Compound & Space group & Case & Method & Result \\
\hline
YNi3AlB & P6/mmm & - & r2SCAN+rVV10 & density of states within about 0.4 eV of the Fermi level 0.539 states/eV per atom \\
CaTiIr2Ge & I-4m2 & - & MS0 & density of states within about 0.4 eV of the Fermi level 0.624 states/eV per atom \\
HfVMnSi2 & C2/m & - & r²SCAN & density of states within about 0.4 eV of the Fermi level 0.610 states/eV per atom; spin polarisation near the Fermi level -18.26 %; shear modulus (Hill average) 94.09 GPa; Young's modulus (Hill average) 234.6 GPa; largest spin moment on one atom 0.862 μB; Poisson's ratio (Hill average) 0.247 \\
Ti2ZnN & P63/mmc & Hf substituting for Ti, 1 in 16 & PBEsol & density of states within about 0.4 eV of the Fermi level 0.537 states/eV per atom \\
Nb4InAlC2 & Amm2 & - & PBEsol & density of states within about 0.4 eV of the Fermi level 0.404 states/eV per atom \\
CaB2NbO6 & R-3 & neutral vacant Ca site, 40-atom supercell & r²SCAN & density of states within about 0.4 eV of the Fermi level 0.471 states/eV per atom \\
Nb3Ru & P4/mmm & Ti-on-Nb substitution (next to 8 Nb), 1 of 24 replaced & r²SCAN & density of states within about 0.4 eV of the Fermi level 0.612 states/eV per atom \\
MgZr3N4 & I4/mmm & - & PBEsol & density of states within about 0.4 eV of the Fermi level 0.216 states/eV per atom \\